Simulation summary

compound, symmetry, method, remark, result
monoclinic InAg7O4, C2/m, MACE-MPA-0 (machine-learned potential), -, atomic volume 19.0 Å³/atom
orthorhombic Ni3Ru2Al3, Pmm2, DFT (PBEsol), doubtful: it includes the strain energy of another functional's geometry, enthalpy of formation -0.37 eV/atom